[r2SCAN] Ti₄C₂AsP (P6̄m2), neutral interstitial Ti, pure-element reservoirs, 32-atom supercell: formation energy E_f = 3.64 eV
[MS-PBEl] Cd4Zn2Se3Te3 (P3m1), Bi substituting for Cd (site 3 of 4), 1 in 12 (remark: doubtful: it includes the strain energy of another functional's geometry): substitutional energy = 2.10 eV
[r2SCAN] wurtzite InSb, Cd substituting for In, with 12.5% cadmium: a = 4.605 Å, lattice parameter c = 7.611 Å, mean distance between the dopant and its 4 nearest neighbours = 2.803 Å, relative change in mean atomic volume = -0.627 %
[PBEsol+DMFT] PtPd₄Se₈ (R3̄m), neutral Pt vacancy, simulation box of 52 atoms: largest lasting magnetic moment of any d shell in the paramagnetic regime = 0.060 μB, largest instantaneous d-shell moment m_inst = 0.988 μB
[r2SCAN] Mg7In2Ga (P3m1), neutral Mg vacancy (next to 3 Ga, 3 In and 8 Mg), 40-atom cell, from the pure elements: formation energy E_f = -0.08 eV
[PBEsol] ordered Hg₀.₄Zn₀.₆S₀.₈Se₀.₂ (Cm), (010) facet, 3.9 Å slab: surface energy = 0.29 J/m^2
[HSE06] Cs₂Se (Fdd2), (010) facet, 4.8 Å slab: electron affinity χ = 0.88 eV
[HSE06] CaZrIr₂ (P4/mmm), (110) facet, 11.4 Å slab: work function Φ = 3.71 eV
[PBEsol] MgLa₂InN (P4/mmm), Fe substituting for Mg, substitution level 1/6: substitutional energy = 1.14 eV
[r2SCAN] Nb₅S₄ (I4/m), Cl substituting for S, substitution level 1/12: substitutional energy = 1.39 eV
[r2SCAN] ordered Hg₀.₄Zn₀.₆Te (Cm), (010) facet, 4.4 Å slab: electron affinity χ = 3.41 eV
[vdW-DF2] Y₆C₂PS₃ (C2/m): mean density of states in a window of roughly ±0.4 eV centred on EF = 0.182 states/eV per atom